Calculated properties

| Formula | Symmetry | System | Functional | Remark | ⁶⁹Ga isotropic hyperfine coupling [MHz] | b(⁶⁹Ga) (axial hf term, A∥ = a + 2b) [MHz] |
|---|---|---|---|---|---|---|
| wurtzite GaN | - | Ca–Li defect pair (Ca_Ga–Li_Ga), charge -2, spin 1/2, about Cs symmetry, nucleus: Ga with 4 N at 1.92 to 1.96 Å, 4.65 Å from the atom with the most spin, mean of 2 alike | HSE06 | the isotropic part lacks core polarization | 2.34 | 1.70 |
| zinc-blende GaAs | - | B–Ga defect pair (B_Ga–Ga_As), charge +1, spin 1/2, about Cs symmetry, nucleus: Ga with 4 As at 2.45 to 2.47 Å, 6.24 Å from the atom with the most spin, mean of 2 alike | DD-PBE0 on HSE06 geometries | probably depends on the cell's size; the isotropic part lacks core polarization | 14.0 | 6.11 |
| β-Ga2O3 | C2/m | Cd on Ga's site, charge +1, spin 1, on the Ga site with 6 O at a mean 2.00 Å, about Cs symmetry, nucleus: Ga with 6 O at 1.93 to 2.04 Å, 2.01 Å from the atom with the most spin, mean of 2 alike | PBEsol on HSE06 geometries | the isotropic part lacks core polarization | -21.3 | 0.20 |